The (0001) surface of Sc2O3 (space group P-3m1) (16.7 Å film) was studied in RPBE, where its ionization potential equals 6.57 eV.

Sb incorporated on the Te sublattice (Sb_Te) in Cd2SeTe (space group No. 156) (sublattice concentration 1/9) was studied in LDA, where its ΔE_sub equals 1.45 eV.

the Ag2CuSb (010) surface (space group No. 31) (10.3 Å thick film) was studied in PBE+D4, where its density of states within about 0.2 eV of the Fermi energy equals 0.287 states/eV per atom.

Hf2ZrS6 (space group P-3m1) was studied in HSE06@PBE, where its theoretical widest band gap in the vicinity of the Fermi level equals 1.662 eV and its theoretical highest occupied to lowest unoccupied eigenvalue gap equals 1.662 eV.